{"compound": "dissociation of adsorbed Al(N(CH3)2)F into adsorbed AlF and N(CH3)2 on Al-terminated Al3Ta(110)", "method": "r²SCAN+rVV10//rev-vdW-DF2", "remark": "this method puts whole depositions too far uphill", "ΔE_r (each adsorbed species calculated separately) [eV]": 0.81}
{"compound": "amorphous multicomponent oxide with In, Ga and Zn cations in a mole ratio of 2:3:1", "system": "Ga atom (neighbours O at 1.82, 1.84, 1.88 and 1.88 Å; nearest metal Zn at 3.01 Å; 2.92 Å from the defect) at interstitial H (charge 0; as H on metal; nearest metals Zn at 1.8 Å, Ga at 2.6 Å, Ga at 2.7 Å, Ga at 2.9 Å and Zn at 3.1 Å)", "method": "LAK on r²SCAN geometries", "remark": "a learned potential made the glass; this form is never the stable one in HSE06", "s contribution to the local spin moment in the PAW sphere [electrons]": -0.002, "p spin population ρ_p inside the atom's PAW sphere [electrons]": -0.003, "d contribution to the atomic spin moment inside the PAW sphere [electrons]": 0.000}
{"compound": "adsorbate-free Rh(111)", "system": "surface Rh atom (bonded to 9 Rh, and to Cl and Si of the adsorbate; 0.1 Å above the adsorbate-free surface's top heavy atom; one of 2 alike) beside reacted Si2Cl6 (split into 2 × Cl2Si (on Rh) and 2 × Cl (on Rh)), coverage = 1.01/nm2", "method": "r²SCAN on r²SCAN+rVV10 geometries", "remark": "other products may be lower", "ground-state QTAIM charge of Rh [e]": 0.07, "Rh Bader charge (core-hole state, incl. hole charge) [e]": -0.06}
{"compound": "the reaction SiClI3* → SiI3* + Cl* on Si-terminated C54-TiSi2(111)", "method": "RPBE//rev-vdW-DF2", "remark": "not checked against measurements", "ΔE_r (each adsorbed species calculated separately) [eV]": -0.71}
{"compound": "third transition state in the aqueous cleavage of the Ge-O bond of Ge(OH)2F-OSiH3 (a cluster model of SiGe's oxide) by F⁻", "system": "3 further explicit waters, etchant at 1 mol/L, associative path; at this point: 2 H transfers", "method": "ωB97M-V/SMD//B3LYP-D4", "Wiberg bond order between the central Ge and the leaving O": 0.41, "IAO partial charge of the central Ge [e]": 1.74, "net atomic charge of the leaving O from IAO population analysis [e]": -0.92}
{"compound": "gas-phase ion-pair formation e⁻ + PhNHMe → C7H8N⁺ (SMILES C[N]c1ccccc1) + H⁻ + e⁻", "system": "parent molecule: N-methylaniline", "method": "r²SCAN-D4//ωB97X-D3(BJ)", "remark": "not checked against measurements", "thermochemical reaction threshold ΔE(0 K) [eV]": 10.57}
{"compound": "clean tungsten (110) surface", "system": "H2 adsorbed on a full inhibitor layer of bis(dimethylamino)dimethylsilane (bound by SiMe2(NMe2)2 → SiC4H12N* + C2H6N*; 1.3 per nm²), simulation cell cross-section 1.48 nm²", "method": "transition-state theory on rev-vdW-DF2//r²SCAN+rVV10", "remark": "r2SCAN+rVV10 missed its lab check on layers' densities and losses", "log10(k_des/s⁻¹) for molecular desorption at 150 °C": 12.1, "log10(k_des/s⁻¹) for molecular desorption at 250 °C": 12.0, "log10(k_des/s⁻¹) for molecular desorption at 350 °C": 12.0, "log10(k_des/s⁻¹) for molecular desorption at 450 °C": 11.9}
{"compound": "beta-trisilicon tetranitride", "system": "carbon–oxygen defect pair (C_N–O_i), +1 charge state, on the 3-fold coordinated N site (N–Si = 1.73 Å)", "method": "DFT-r2SCAN", "q_Bader(Si) for one atom 2.1 Å from the defect center [e]": 3.04, "q_Bader(Si) for one atom 2.2 Å from the defect center [e]": 3.10, "q_Bader(Si) for one atom 2.3 Å from the defect center [e]": 3.03, "q_Bader(N) for one atom 2.7 Å from the defect center [e]": -2.30, "mean QTAIM charge q(N) of 2 atoms 2.8 Å from the centre of the defect [e]": -2.27, "mean QTAIM charge q(N) of 3 atoms 2.9 Å from the centre of the defect [e]": -2.29}
{"compound": "amorphous SiO2 with 4.1 OH per nm²", "system": "reaction O-H* + Hf(NMe2)4 → O-Hf(NMe2)3* + HNMe2 (Hf(NMe2)4 = tetrakis(dimethylamido)hafnium) at a full inhibitor layer of butyltrihydroxysilane (bound by Si(nBu)(OH)3 + H* → SiC4H11O2* + H2O; 2.8 per nm²), less one molecule per cell,, 1.45 nm² cell, gas at 10 Pa", "method": "transition-state theory on rev-vdW-DF2//r²SCAN+rVV10", "remark": "not checked against measurements; from a constrained structure, not a true saddle; one patch of a glass that a learned potential made; the slab has a lower form; with estimated vibrations", "log10 of the net rate per site in s⁻¹ at 150 °C, for this reaction in the absence of competing ones": 4.1, "log10 of the net rate per site in s⁻¹ at 250 °C, for this reaction in the absence of competing ones": 4.1, "log10 of the net rate per site in s⁻¹ at 350 °C, for this reaction in the absence of competing ones": 4.0}
{"compound": "Si0.5Ge0.5(100) 2×1 with a single F bonded to each dimer atom", "system": "etch step (*Si)SiF3 + *Ge-F → *Si + *Ge + SiF4(g) (SiF4 leaving, with a neighbour's F; once the site has reacted with 2 F2), Si site starting with three Si–F bonds (1.56, 1.59, 1.60 Å) and one Si–Si bond (2.34 Å), 1.22 nm² periodic cell", "method": "RPBE//r²SCAN+rVV10", "remark": "not checked against measurements; one random arrangement of the alloy", "reaction energy to the separated products, at the best site found [eV]": -1.13, "ΔE_rxn (to adsorbed products) [eV]": -1.03}
{"compound": "diamond cubic elemental silicon", "system": "interstitial gold, net charge +1 per defect, number density 1 x 10^20/cm^3, scattering by free charge carriers excluded", "method": "PBEsol (partly with r²SCAN force constants) + T-matrix and Boltzmann transport", "remark": "the same calculation in r2SCAN missed its lab check on dopants that give free carriers; from a small supercell, whose images affect the defect strongly; rough, as an atom is too loosely held to be harmonic", "κ_lat(200 K) [W/(m K)]": 56.1, "κ_lat(400 K) [W/(m K)]": 36.1, "κ_lat(600 K) [W/(m K)]": 27.1}
{"compound": "Ru(cymene) adsorbed on Ru(0001)", "system": "cymene: p-cymene", "method": "rev-vdW-DF2", "remark": "this method missed its lab check", "ΔE_f (vs. Ru(s), CH4(g), H2(g)) [eV]": 7.50}